DFT results

Formula  Symmetry  Theory  Result  experiment
Au3AgRu2O10  Pmm2  r²SCAN+D3(BJ)  density ρ 7.574 g cm⁻³; mean nearest-neighbour (NN) spacing 1.900 angstrom; lattice constant a 5.819 angstrom; lattice parameter b 6.232 angstrom; cell length c 6.414 angstrom; average bond length from Ag to its 4 closest atoms 2.299 angstrom  -
Hf3TiS2Se4Te2  Cm  r²SCAN+D3(BJ)  density ρ 6.638 g cm⁻³; mean nearest-neighbour (NN) spacing 2.585 angstrom; lattice constant a 12.78 angstrom; lattice parameter b 7.414 angstrom; cell length c 9.010 angstrom; conventional unit cell angle β 134.4 deg  -
In3Ga2NiLu3  P-62m  DFT-r2SCAN  density ρ 9.605 g cm⁻³; mean nearest-neighbour (NN) spacing 2.782 angstrom; lattice constant a 7.077 angstrom; cell length c 4.254 angstrom; average bond length from In to its 12 closest atoms 3.052 angstrom  -
Sc3Hf3Ti2N8  R-3m  DFT-r2SCAN  density ρ 8.270 g cm⁻³; mean nearest-neighbour (NN) spacing 2.217 angstrom; lattice constant a 6.294 angstrom; cell length c 15.42 angstrom; average bond length from Hf to its 6 closest atoms 2.209 angstrom; average bond length from Ti to its 6 closest atoms 2.225 angstrom  -
PdNi5Te3Se5  Cm  DFT-r2SCAN  density ρ 7.141 g cm⁻³; mean nearest-neighbour (NN) spacing 2.405 angstrom; lattice constant a 12.47 angstrom; lattice parameter b 7.383 angstrom; cell length c 7.192 angstrom; conventional unit cell angle β 124.2 deg  -
CuCo3Mo4Nb4Ti4  P-43m  DFT-PBEsol  density ρ 8.405 g cm⁻³; mean nearest-neighbour (NN) spacing 2.658 angstrom; lattice constant a 6.167 angstrom; average bond length from Co to its 8 closest atoms 2.664 angstrom; average bond length from Cu to its 8 closest atoms 2.690 angstrom  -
Sn3RhRu2U3  P-6  DFT-PBEsol  density ρ 12.68 g cm⁻³; mean nearest-neighbour (NN) spacing 2.786 angstrom; lattice constant a 7.198 angstrom; cell length c 4.012 angstrom; average bond length from Ru to its 9 closest atoms 2.832 angstrom; average bond length from Rh to its 9 closest atoms 2.899 angstrom  -
ordered IrSbSe0.25S0.75  R3  DFT-HSE06  density ρ 10.60 g cm⁻³; mean nearest-neighbour (NN) spacing 2.484 angstrom; lattice constant a 8.620 angstrom; cell length c 10.46 angstrom; average bond length from Se to its 4 closest atoms 2.522 angstrom; average bond length from S to its 4 closest atoms 2.476 angstrom  -
PtPd3Nb4Ge4  Pm  DFT-r2SCAN  density ρ 10.24 g cm⁻³; mean nearest-neighbour (NN) spacing 2.542 angstrom; lattice constant a 6.546 angstrom; lattice parameter b 3.832 angstrom; cell length c 7.605 angstrom; conventional unit cell angle β 90.37 deg  -
ordered PbSnS0.5Te0.75Se0.75  P2/m  DFT-r2SCAN  density ρ 6.964 g cm⁻³; mean nearest-neighbour (NN) spacing 3.039 angstrom; lattice constant a 7.571 angstrom; lattice parameter b 4.376 angstrom; cell length c 14.52 angstrom; conventional unit cell angle β 99.86 deg  -
AlYO3  Imma  DFT-r2SCAN  density ρ 5.385 g cm⁻³; mean nearest-neighbour (NN) spacing 1.956 angstrom; lattice constant a 5.202 angstrom; lattice parameter b 7.412 angstrom; cell length c 5.243 angstrom; average bond length from Y to its 12 closest atoms 2.629 angstrom  AlYO3 (perovskite, Pnma): density 5.35 g/cm³ (from unit-cell volume)
CoFe5Ti7  Cm  DFT-PBEsol  density ρ 6.531 g cm⁻³; mean nearest-neighbour (NN) spacing 2.472 angstrom; lattice constant a 8.388 angstrom; lattice parameter b 4.798 angstrom; cell length c 8.963 angstrom; conventional unit cell angle β 108.4 deg  -
PbLa2O5  Pbam  DFT-HSE06  density ρ 8.356 g cm⁻³; mean nearest-neighbour (NN) spacing 2.272 angstrom; lattice constant a 6.579 angstrom; lattice parameter b 9.881 angstrom; cell length c 3.454 angstrom; average bond length from Pb to its 6 closest atoms 2.201 angstrom  -
Au3PdCu2Ca6  Cmmm  DFT-r2SCAN  density ρ 6.498 g cm⁻³; mean nearest-neighbour (NN) spacing 3.075 angstrom; lattice constant a 5.053 angstrom; lattice parameter b 15.15 angstrom; cell length c 7.111 angstrom; average bond length from Pd to its 8 closest atoms 3.069 angstrom  -
ordered AgZnIn0.25Ga0.75  P3m1  DFT-PBEsol  density ρ 8.492 g cm⁻³; mean nearest-neighbour (NN) spacing 2.725 angstrom; lattice constant a 5.915 angstrom; cell length c 6.562 angstrom; average bond length from Ga to its 12 closest atoms 2.876 angstrom; average bond length from In to its 12 closest atoms 2.911 angstrom  -
VHf2Te6  C2/m  rVV10  density ρ 7.251 g cm⁻³; mean nearest-neighbour (NN) spacing 2.847 angstrom; lattice constant a 15.04 angstrom; lattice parameter b 3.919 angstrom; cell length c 9.577 angstrom; conventional unit cell angle β 107.8 deg  -